Calculated properties

The reaction Hf(Me2amd)* + 3 F* → Hf vacancy + HfF3(Me2amd)(g) (Me2amd = N,N'-dimethylacetamidinate) at a top Hf atom (originally bonded to 6 F) on (-111) facet of HfF4 (lateral cell area of 1.78 nm²) was studied in RPBE//r²SCAN+rVV10 (remark: not checked against measurements), where its energy required for desorption of the etch product equals 1.27 eV.
Within B3LYP-D4/C-PCM, the fifth transition state in the aqueous cleavage of the Ge-O bond of GeF3-OSiH3 (a cluster model of SiGe's oxide) by acid hydrolysis with H3O⁺ (3 further explicit waters, etchant at 1 mol/L, associative path; at this point: Ge-O breaks) is found to have a Ge–O_LG distance (LG: leaving group) of 2.785 Å and a magnitude of the imaginary frequency ν‡ of 90 cm^-1.
O-vacancy defect in a-In-Ga-Zn-O of metal composition In:Ga:Zn = 10:1:1 (atomic) was studied in DD-PBE0 (remark: a learned potential made the glass; not checked against measurements), where its inter-site standard deviation of the lowest single-step vacancy migration energy, charge +2 equals 0.29 eV.
An In atom (bonded to 5 O; 2.58 Å from the defect) at interstitial H (charge +1; as a hydroxyl; nearest metals In at 2.4 Å, Ga at 2.4 Å, Ga at 2.5 Å, In at 2.6 Å and In at 3.8 Å) in In-Ga-O in the amorphous phase (In:Ga at. ratio 1:1) was studied in r2SCAN meta-GGA (remark: not checked against measurements; a learned potential made the glass; without the cell's charged background, about 0.2 eV higher per unit of positive charge; with the core hole its sign may differ), where its In 1s binding energy shift without final-state effects, relative to the In average in the defect-free film equals 0.09 eV and its initial-state In 1s core-level binding energy shift relative to the same atom in the defect-free structure equals 0.20 eV.
The band of the Hf-O stretch of O bonded to C and Hf (mixed with the O-C stretch of CH3 bonded to O; 2 modes per cell) at the reacting site after the step Si-H* + Hf(OMe)4 → Si-Hf(OMe)3* + MeOH on H-passivated Si(100)-2×1 surface made up of H–Si–Si–H dimers (lateral cell size 1.2 nm²) was studied in rev-vdW-DF2 (remark: the product may have lower forms), where its ω_harm (intensity-weighted mean) equals 486 cm^-1.
Within r²SCAN + T-matrix and Boltzmann transport, La substituting for Si (La_Si) in 4H-SiC (4H structure, k site of the Si sublattice, charge-neutral, 1 unpaired spin, 1E20 defects/cm3, mean over crystal directions) (remark: this method missed its lab check; leaves out scattering by the defect's spin or reorientation) is found to have a lattice thermal conductivity at 300 K with defect scattering from the mass difference only of 159 W/mK and a LTC at 300 K with the defect modelled solely by changes in interatomic force constants of 156 W/mK.
Within detailed balance with unit sticking on RPBE//rev-vdW-DF2, CH2CNCCH adsorbed on Co/Si-terminated CoSi2(110) (remark: the same calculation in rev-vdW-DF2 missed its lab check on binding energies) is found to have a log10 k_des (s⁻¹) at 200 °C of -6.2, a log10 k_des (s⁻¹) at 300 °C of -1.5 and a log10 k_des (s⁻¹) at 400 °C of 1.8.
Within LAK on r²SCAN geometries, an O atom (bonded to 2 In and 1 Ga; 3.12 Å from the defect) at interstitial H (charge -1; as a hydroxyl; nearest metals Ga at 2.3 Å, Ga at 2.5 Å, Ga at 2.5 Å, Ga at 2.6 Å and In at 3.0 Å) in amorphous In-Ga oxide (In:Ga = 1:2) (remark: such values missed their lab check; a learned potential made the glass; metals trap two of the electrons, and in HSE06 such forms are almost never as stable as charge +1; includes a lasting rearrangement of the glass) is found to have a ¹⁷O QCC (C_Q) of 3.65 MHz.
Within HSE06 hybrid DFT, oxygen vacancy (V_O) close to the interface between amorphous HfO2 and amorphous Al2O3 (site with 2 Al and 1 Hf neighbors in amorphous Al2O3, 0.9 Å away from interface 1, electron chemical potential at the a-HfO2 VBM, with respect to O2 molecules) (remark: one site in one model; a lower structure may be missing; not checked against measurements) is found to have a formation energy (q = +2) of -0.70 eV.
An In atom (bonded to 5 O; to 6 O without the defect; 2.65 Å from the defect) at an O vacancy (charge 0; the missing O was bonded to 3 In; nearest metals In at 1.5 Å, In at 1.9 Å, In at 2.7 Å, In at 2.8 Å and Zn at 2.9 Å) in amorphous In-Zn oxide (In:Zn = 5:1) was studied in LAK on r²SCAN geometries (remark: such values missed their lab check, which had only other elements; a learned potential made the glass; the sign means little, as η is near 1), where its ¹¹⁵In nuclear quadrupole coupling constant (C_Q) equals 247 MHz.
Within LAK on r²SCAN geometries, an In atom (bonded to 6 O; 3.31 Å from the defect) at an O vacancy holding one H (charge +1; as H on metal; the missing O was bonded to 1 In and 2 Ga; nearest metals Ga at 1.8 Å, Ga at 2.0 Å, In at 2.6 Å, In at 3.3 Å and In at 3.3 Å) in amorphous In-Ga oxide (In:Ga = 2:1) (remark: such values missed their lab check, which had only other elements; a learned potential made the glass) is found to have a ¹¹⁵In nuclear quadrupole coupling constant (C_Q) of 116 MHz.
Within DD-PBE0 on HSE06 geometries, substitutional Mo (Mo_C) in diamond (C) (charge 0, spin 1, about Td symmetry, nucleus: C with 4 C at 1.54 Å, 3.57 Å from the atom with the most spin, mean of 6 alike) is found to have an isotropic ¹³C hyperfine coupling constant of 0.02 MHz, an axial component b of the carbon-13 hyperfine tensor (A∥ = a + 2b) of 0.45 MHz and a Voronoi spin population of the atom of 0.000 electrons.
Within r2SCAN meta-GGA, a C interstitial (C_i) in monoclinic ZrO2 (μ_tot(q = -3) = 1 μB, μ_tot(q = -4) = 0 μB, q = -4 in a metastable atomic configuration) (remark: one charge is never the lowest (negative U); the same atoms are lower as another defect; such values missed their lab check) is found to have a reorganization energy in charge state -3, from the optimized geometry of charge state -4 of 1.31 eV, a HR factor, q = -3, starting at the q = -4 geometry of 52, an effective phonon energy ħΩ in charge state -3, along the -3/-4 configuration coordinate of 22 meV, a reorganization energy in charge state -4, from the optimized geometry of charge state -3 of 1.06 eV, a HR factor, q = -4, starting at the q = -3 geometry of 43 and an effective phonon energy ħΩ in charge state -4, along the -3/-4 configuration coordinate of 20 meV.
Within HSE06-D3(BJ)//r²SCAN+rVV10, the reaction Ga(C2H5)3(g) → Ga(C2H5)2* + C2H5* (dissociative adsorption; Ga(C2H5)2 goes to the Sb atom and C2H5 to the Al atom) at two bonded surface atoms (bare Al and bare Sb) on clean AlSb(110) (1.61 nm² cell) (remark: not checked against measurements) is found to have a binding energy before reaction (negative if bound) of -1.46 eV and an energy of the product relative to the separated reactants of -1.98 eV.
Within ωB97M-V with measured sublimation enthalpies, the reaction WOCl4(g) + 1/2 CH3CH(CH3)OH(g) → W(s) + 3/2 CO(g) + 4 HCl(g) (remark: this method missed its lab check) is found to have a ΔH(298 K) of reaction of 2.42 eV.
Within HSE06 on r²SCAN geometries, an H on metal at an O vacancy holding one H (charge -1; with two electrons trapped on metals) in non-crystalline In–Ga–Zn oxide with [In]:[Ga]:[Zn] = 3:1:1 (remark: such values missed their lab check, which had only other elements; a learned potential made the glass; most sites may ionize in a larger cell; some sites aren't minima in HSE06; some sites include a lasting rearrangement of the glass; most sites are probably less stable than at charge +1) is found to have an absolute ²H quadrupole coupling constant C_Q, averaged over 30 sites of 0.061 MHz, a magnitude of the ²H NQCC C_Q, lowest of 30 sites of 0.022 MHz, a ²H C_Q magnitude (max. of 30 sites) of 0.104 MHz, a standard deviation (1σ) of the magnitude of the ²H quadrupolar coupling constant C_Q over 30 sites of 0.019 MHz, a site-averaged ²H quadrupolar coupling magnitude abs(C_Q) over 5 sites bonded to 2 In of 0.047 MHz and a size of the quadrupole coupling C_Q of ²H, mean over the 3 sites where it's bonded to 1 In and 1 Ga of 0.072 MHz.